## CN adsorbed on Si-terminated tetragonal MoSi2(112), periodic surface cell of 1.24 square nanometres
optB88-vdW//rev-vdW-DF2 results
remark: not checked against measurements; the surface itself rearranges
Ē_f per adsorbate (θ = 8.1 nm⁻², zero of energy: CH4(g), NH3(g), H2(g)): 2.58 eV
Ē_f per adsorbate (θ = 9.7 nm⁻², zero of energy: CH4(g), NH3(g), H2(g)): 2.61 eV

## wurtzite AlN with Sc on 33.3% of the cation sites, stress-free, one quasi-random Al32Sc16N48 cell, uniform polarization reversal through the layered hexagonal structure
PBEsol results
switched charge density along c divided by two (P_s): 108.4 μC cm⁻²

## (0001)-oriented α-Al2O3 with a hydroxylated surface (15.3 bridging OH sites/nm²), band of the bend of OH bonded to two Al (the 2nd highest in wavenumber of 3 such; 2 modes per cell) at the reacting site after the step O-H* + MoF6 → O-MoF5* + HF, slab model with a cell area of 1.4 nm²
r2SCAN+rVV10 results
remark: such values missed their lab check in r2SCAN+rVV10; the product may have lower forms
harmonic band position averaged over modes with intensities as weights: 859 1/cm

## α-cristobalite SiO2 (101) with silanol number α_OH = 4.9 nm⁻² (single silanols), C atom (in C12H34N4Zr; bonded to 3 H and N; C-N 1.46 Å; one of 3 alike) of reacted Zr(NEtMe)4 (turned into C12H34N4Zr (with H2 from the slab, on O)), 0.61 nm⁻² coverage
HSE06 ΔSCF on r2SCAN+rVV10 geometries results
remark: its lab check passed, but had no case like this; other products may be lower
C 1s binding energy (referenced to the vacuum level of the adsorbate-free surface, calibrated to one measured line): 291.10 eV